CrₓFe₁₋ₓB₄ (x = 0.75) in Pnnm, no. 58, statistically disordered mixed crystal | r²SCAN | average nearest-neighbor distance d(Cr–B) 2.16 Å | average nearest-neighbor distance d(Fe–B) 2.16 Å
CaGa2S4 in Fddd, (010) surface, ending in S over Ga, from the bulk band edges | r²SCAN | ionization energy 6.84 eV
α-phosphorus(V) nitride(100) surface in C2/c, no. 15, outermost layer PN₂, subsurface PN, PN₂ and N, from the bulk band edges | r²SCAN | E_vac − E_CBM 2.56 eV
delafossite copper(I) aluminate in R-3m, no. 166, interstitial O | r2SCAN with HSE06 band edges | FWHM at 300 K of the luminescence from hole capture by a centre of charge -1 0.39 eV
Ca₂Al₂Hf₂O₉ in Pbcn, no. 60, Mg substituting for Al | r2SCAN with HSE06 band edges | 0–0 transition energy for electron capture starting from charge state 0 5.30 eV | dFC (electron capture, initial charge state 0) 1.43 eV | mean phonon energy Eph for capture of an electron by the 0 charge state 60 meV | lower limit of the Huang-Rhys parameter for electron capture at q = 0 23.8 | classical energy barrier to non-radiative electron capture by the defect in charge state 0 2.61 eV | emission peak energy for radiative electron capture in charge state 0 3.87 eV
pyrite-type MgSe₂, P substituting for Se, growth conditions giving the lowest defect formation energy | r2SCAN with HSE06 band edges | defect formation energy at mid-gap 2.08 eV
monoclinic zirconium oxide in P2₁/c, no. 14, Auᵢ migration, triply positive | r²SCAN | 2D migration barrier in the (1 0 0) plane 3.72 eV | upper bound on the 3D migration barrier 3.82 eV
wurtzite AlN in P63mc, B on Al's site next to B on Al's site | PBE0 (remark: some electrons of B_Al–B_Al(-2) may be the host's own) | (2-/0) thermodynamic transition level above the valence band edge 5.50 eV